According to HSE06+D3(BJ), C₄H₆Cl₁₀Si₄ [P1̄, no. 2] (remark: without LO-TO splitting) has an ω_max(Γ) of 3103 1/cm.

At the N12 level, EuMg2 [P6/mmm] shows a density of states within about 0.4 eV of the Fermi energy of 1.432 states/eV per atom, a spin polarization around the Fermi energy of 50.73 % and a largest single-site spin moment (m_max) of 6.713 Bohr magnetons.

According to MACE-MPA-0 (machine-learned potential), SrGa₂PtO₆ [R3̄, no. 148] has an E_form of -1.87 eV per atom.

At the r2SCAN level, Ni₇Ga [I4/mmm, no. 139] (remark: doubtful) shows a C44 of 131.6 GPa, a νH of 0.301, a longitudinal acoustic velocity (polycrystalline average) of 6.002 km s⁻¹, a transverse sound velocity vt of the polycrystalline aggregate of 3.201 km s⁻¹ and an elastic Debye temperature θD of 481.6 K.

According to PBEsol, Ga₄AlInN₆ [Cmmm, no. 65] (-1.6% uniaxial strain along [001]) has a lowest zone-center optical phonon frequency (negative if imaginary) of 88.62 1/cm.

According to SevenNet-0 (machine-learned potential), HfZr₅N₆ [P6̄2m, no. 189] has a lowest zone-center optical phonon frequency (negative if imaginary) of 93.02 1/cm.

According to DSH, C₂H₈N₂ [P2₁/c, no. 14] has a theoretical min. direct gap of 8.120 eV.

At the r2SCAN level, Ir₂InB [Cmcm, no. 63] (-0.5% uniaxial strain along [010]) shows a volume of 13.8 Å^3/atom.

At the r2SCAN level, Sn₄HgS₅ [R3̄m, no. 166] shows a theoretical band gap of 0.00 eV.

At the HSE06 level, iron digermanide [P4/mmm, no. 123] (spins alternating (110) planes) shows a net spin moment of 0.00 μB per atom.

According to rSCAN, MnBiNO [P4/nmm, no. 129] (at 12 GPa) has a density of states within about 0.2 eV of the Fermi energy of 0.432 states/eV per atom, a spin polarization around the Fermi energy of -79.96 % and a largest single-site spin moment (m_max) of 3.058 Bohr magnetons.

At the PET-OMat-S (machine-learned potential) level, BaHg₂ [Imma, no. 74] shows a volume of 33.3 Å^3/atom.

At the r2SCAN50 level, Sr4Sn3O10 [I4/mmm] (+2.4% biaxial strain in the (100) plane, other dimensions held) shows a theoretical band gap of 6.41 eV.

At the r2SCAN level, Hg3BiI3 [Pm] (-3% uniaxial strain along [010]) shows a maximum first-shell bond length around mercury of 3.212 Å and an average strain perpendicular to the loading direction of 1.307 %.

At the rev-vdW-DF2 level, Ga2STe2 [C2/m] (+2.4% shear strain between [001] and [010]) shows a CBM effective mass of 0.28 m₀.

At the PBEsol level, BaSrCrNbO6 [F-43m] (spins ferromagnetic) shows a largest single-site spin moment (m_max) of 2.610 Bohr magnetons.

At the EAM (force field) level, Co₅Ni₃Pt₂ [Amm2, no. 38] (+2.25% shear strain between [010] and [001]) shows an E_strain of 0.933 meV/atom and a shearing stress (τ) of 1.172 GPa.

According to LDA (VWN), Fe₃Co₄Ge [P4/mmm, no. 123] has a density of states within about 0.2 eV of the Fermi energy of 0.914 states/eV per atom, a spin polarization around the Fermi energy of -57.05 % and a largest single-site spin moment (m_max) of 2.714 Bohr magnetons.

According to r2SCAN, Y₈Te₃ [R3̄m, no. 166] has an E_form of -0.72 eV per atom.

At the MGGAC level, Zn₂VSe₄ [I4̄, no. 82] shows a net spin moment of 0.14 μB per atom.

At the HSE06 level, CaSbO₃ [R3̄, no. 148] shows a theoretical min. direct gap of 3.155 eV and a median ħω of optical transitions of 7.979 eV.

At the DD-RSH-CAM level, Pb2AlNbO6 [Fm-3m] (+2.4% uniaxial strain along [110]) shows a theoretical band gap of 4.34 eV.

At the PET-OMAD-S (machine-learned potential) level, A15 V₃Pd (+0.5% uniaxial strain along [111]) shows an E_strain of 0.211 meV/atom and a uniaxial stress (tension positive) of 1.002 GPa.

According to SevenNet-l3i5 (machine-learned potential), Co₂NbGe₂ [P4/mbm, no. 127] has a K0 of 186 GPa.